Formula, Space group, Case, Functional, Remark, Result
free-standing (110)-cut slab of CaF₂-type CeO2 (Fm-3m) containing 8 cation planes, -, 2 NH3 adsorbed on each surface per 42 Å² cell, LDA on r²SCAN+rVV10 geometries, not checked against measurements, "E_surf (mean of both faces, relative to the crystal and free NH3 at 0 K) 0.61 J m-2; energy relative to bulk cubic fluorite (Fm-3m) and free NH3 at 0 K 198.6 meV per cation; mean NH3 uptake energy per molecule, relative to the adsorbate-free film (negative if downhill) -0.949 eV"
C* on Si/Ti-terminated Ti5Si3(0001), -, -, r²SCAN+rVV10//rev-vdW-DF2, "the same calculation in rev-vdW-DF2 missed its lab check; run without spin, with rev-vdW-DF2's change with spin added; the program warned about an electronic state; an adsorbed atom has sunk below the surface", "formation energy (reference species: CH4(g), H2(g)) -1.35 eV"
gas-phase insertion TiCpCl3 + SiF2 → Ti(SiClF2)CpCl2, -, -, ωB97X-D3(BJ), -, Ti···Cl distance for the cleaved bond in the product 3.82 Å; BO_Mayer(Ti–Cl) of the broken bond in the product 0.04; Ti–Si internuclear separation for the product's new bond 2.49 Å; MBO of the newly formed Ti–Si bond in the product 0.89; Si–Cl internuclear separation for the product's new bond 2.05 Å; MBO of the newly formed Si–Cl bond in the product 1.15
GaN in the NaCl (B1) structure containing 8.33% lithium and 16.7% titanium on the metal sites, -, "relaxed lattice parameters and positions (zero stress), one Ga36Ti8Li4N48 SQS, no configurational averaging", r²SCAN+rVV10, -, volume/cation 18.82 Å3
interstitial Cu at the Σ3 (112)[1-10] symmetric tilt grain boundary in rock-salt TiN, -, "most stable site, solute coverage of 1 atom per 0.88 nm²", DFT-r2SCAN, -, shortest Cu-N distance from the solute 1.94 Å; shortest Cu-Ti distance from the solute 2.57 Å; q_Bader of the Cu solute 0.42 e; copper solute atomic volume from Voronoi analysis 9.6 Å3
HfN, Fm-3m, "hafnium-site gallium (Ga_Hf), rich limits from the elemental reference phases or the onset of spontaneous vacancy formation, neglecting secondary compound phases", PBEsol on r²SCAN geometries, not checked against measurements, dissolution energy of Ga from bulk Ga (Hf-rich) 4.04 eV; dissolution energy of Ga from bulk Ga (N-rich) 2.14 eV
the reaction cyclo[CCH2CH2CHCHCH2CH2CH]* + O* → cyclo[CCH2CH2CHCHCH2CHCH]* + OH* on Rh(100), -, -, harmonic transition-state theory on r²SCAN+rVV10//rev-vdW-DF2, the same calculation in rev-vdW-DF2 missed its lab check on barriers, "log10 of the forward rate constant in s⁻¹ at 200 °C, per site at unit coverages 1.6; log10 of the forward rate constant in s⁻¹ at 300 °C, per site at unit coverages 3.5; log10 of the forward rate constant in s⁻¹ at 400 °C, per site at unit coverages 4.9; log10 of the reverse rate coefficient in s⁻¹ per surface site at 300 °C, for unit coverages of the reacting species -1.7"
unsupported (001) nanosheet of 3 cation layers taken from the Pbcn polymorph of SnO2 (isostructural with α-PbO2), -, "clean slab, indexed to a 4.7 × 5.7 × 5.2 Å bulk cell", r²SCAN+rVV10, not checked against measurements, "in-plane surface stress τ in the direction of the 4.72 Å cell vector (positive in tension) 2.68 N/m; transverse surface stress (90° to the 4.72 Å cell axis, tensile > 0) 2.48 N/m; magnitude of the shear component of the surface stress along the 4.72 Å axis 0.00 N/m"